Computed values

orthorhombic Ta2O5 (tantala) in Pmmn, #59 by PBE → theoretical band gap 2.25 eV [experiment: Ta2O5 (phase not stated): band gap 3.9 eV]
PtSeTe, sheet by PBE (remark: doubtful) → work function 5.01 eV
tetragonal Fe2Si2Y(100) surface in I4/mmm, #139, thickness t = 5.9 Å by PBE (remark: doubtful) → density of states within about 0.2 eV of the Fermi level 1.206 states/eV per atom
monoclinic Mo5W2 in C2/m, #12 by PBE → lowest optical phonon at the zone centre (negative if imaginary) 143.1 cm⁻¹
rhombohedral SbScSeTe2 in R3m, #160, sheet, layer count 3 by optB88-vdW (remark: doubtful) → density of states within about 0.2 eV of the Fermi level 0.216 states/eV per atom
IrO2 in P42/mnm by optB88-vdW → density of states within about 0.4 eV of the Fermi level 0.473 states/eV per atom
orthorhombic gadolinium scandate(100) surface, thickness t = 11.5 Å by MACE-MPA-0 (machine-learned potential) → surface energy 1.20 J/m²
hexagonal-diamond germanium(11-20) surface in P6_3/mmc, #194, H-capped slab of thickness 8.0 Å by PBEsol → theoretical band gap 1.34 eV
Pt3SSe5 in Cm, As substituting for Se (site 5 of 5), 1 in 15 by LDA (remark: doubtful: it includes the strain energy of another functional's geometry) → substitution energy -0.09 eV
orthorhombic CuSn4(110) surface in Ccce, #68, thickness t = 8.3 Å by WC → work function 4.00 eV
antifluorite lithium sulphide in Fm-3m, #225, neutral H interstitial, periodic cell with 48 atoms by HSE06@PBE (remark: doubtful: differences from other cells or methods may come from unequal k-meshes, smearings or other settings) → largest spin moment on one atom 0.191 μB
TiTaAl4 in Amm2 by PBE → density of states within about 0.2 eV of the Fermi level 0.417 states/eV per atom
TlIn in R-3m, Ag substituting for Tl, 1 in 16 by PBE (remark: doubtful) → density of states within about 0.4 eV of the Fermi level 0.634 states/eV per atom
orthorhombic Ge2NiPt(100) surface in Pmn2_1, #31, thickness t = 7.2 Å by optB86b-vdW → density of states within about 0.2 eV of the Fermi level 0.472 states/eV per atom
phenacite-type germanium(IV) nitride, Al-on-Ge substitution, sublattice concentration 1/12 by PBE → lattice constant a 8.150 Å, lattice constant c 3.104 Å, mean distance from the doped site to its 4 nearest neighbours 1.862 Å, change in volume per atom 0.300 %
Hf3TiSSe7 in Cm, sheet, 1 layer by PW91 → electron affinity 5.21 eV